Computed values

According to LDA, an antimony atom occupying a palladium lattice site in B2 PdAl (space group Pm-3m) (1 in 16) has a density of states within about 0.4 eV of the Fermi level of 0.294 states/eV per atom.